DFT results

At the HSEsol level, a 2D slab of GeSe shows a computed E_gap of 1.28 eV. According to GGA-PBEsol, neutral Ni_Cu in L10 CuNi (32-atom simulation cell) has a mean outward displacement of first-shell atoms from the defect site of -0.012 Å and a maximum change in position of a host atom of 0.018 Å. According to r2SCAN+D3(BJ), neutral V_S in WNbS₂Se₂ (P6̄m2) (24-atom simulation cell) has a mean outward displacement of first-shell atoms from the defect site of 0.158 Å and a maximum change in position of a host atom of 0.397 Å. At the LDA level, a 2D slab of ordered SnS₀.₅Se₀.₅ (Pmc2₁) (1-layer slab) shows an electron affinity of 3.58 eV. At the PBE+D3(BJ) level, a 2D slab of Y₂C₂IBr (Cm) (1-layer slab) shows an E_f of -1.13 eV per atom. At the MS2 level, a 2D slab of HfSTe (in-plane strain εxx = εyy = +2%) (remark: doubtful) shows an ionization potential of 5.03 eV. According to GGA-PBEsol, Cd₂ZnMg₃S₃Se₃ (P31m) has a polycrystalline P-wave velocity of 4.473 km/s, a transverse acoustic velocity vT in polycrystalline form of 2.106 km/s and a Debye temperature ΘD from the average sound velocity of 243.5 K. At the PBE+D3(BJ) level, a sheet of Bi4S3Se3 (C2/m) (1 layer) shows an E_f of -0.37 eV per atom. At the HSE06@PBE level, the (112̄0) surface plane of Zn₂MgS₂Se (P3m1) (4.0 Å thin film) shows a computed lowest direct band-gap energy E_dir of 3.793 eV. According to GGA-PBEsol, the (010) surface plane of Nb₂O₅ (Pmmn) (13.0 Å thin film) has a computed E_gap of 0.97 eV. Experimentally, bulk Nb2O5 (phase not stated) has a band gap of 3.49 eV (approximate). At the GGA-PBE level, the (100) surface plane of Co₂Fe₃Ti (Cmmm) (4.0 Å thin film) (remark: doubtful) shows a mean distance to the closest neighbouring atom of 2.410 Å, an extent of the slab's atomic coordinates along the surface normal of 2.496 Å and a smallest interatomic separation of 2.371 Å. At the PBE+D3(BJ) level, P_O in AlOCl (Pmmn) (sublattice concentration 1/8) shows a computed largest gap near EF of 3.044 eV and a computed HOMO-LUMO energy gap ΔEHL of 0.229 eV. According to LAK, the (110) surface plane of VGdO₄ (I4₁/amd) (7.7 Å thin film) has an electron affinity of 4.68 eV. According to PET-MAD-S 1.6 (machine-learned potential), Ga₂LiNaTe₄ (I4̄) has a bulk elastic modulus of 27 GPa. According to PET-MAD-S 1.6 (machine-learned potential), the (001) surface of W2MoSi6 (C222) (6.6 Å film) has a surface formation energy of 2.05 J m⁻². At the GFN1-xTB (tight binding) level, Si2GeC (P-4m2) shows a volume per atom of 16.3 Å3/atom. At the GGA-PBEsol level, the (100) surface plane of Ag₂BaAs₂ (I4/mmm) (9.0 Å thin film) shows an E_vac − EF of 3.49 eV. According to GGA-PBE, W2TiVO8 (Cmmm) (remark: doubtful) has an E_f of -2.31 eV per atom. At the rev-vdW-DF2 level, a neutral Te-on-Sb antisite in ScGe2SbTe5 (P3m1) (36-atom cell) shows a computed HOMO-LUMO energy gap ΔEHL of 0.000 eV. At the r²SCAN level, CSi₅ (C2/m) (remark: doubtful: it includes the strain energy of another functional's geometry) shows an E_f of 0.22 eV per atom. At the r2SCAN+D4 level, P2S3 (C2/m) shows a computed E_gap of 0.22 eV. At the GGA-PBE level, a 2D slab of WS₂ (P6₃/mmc) (1-layer slab) shows a hole effective mass (harmonic mean over directions) of 0.418 m₀. According to GGA-PBE, neutral Laᵢ in La₅Sb₃ (P6₃/mcm) (in the antimony-rich limit, using a cell of 32 atoms) has an E_f of 2.95 eV. According to GGA-PBE, the (112̄0) surface plane of SnSeTe (P3m1) (4.1 Å thin film) has an E_vac − EF of 4.48 eV.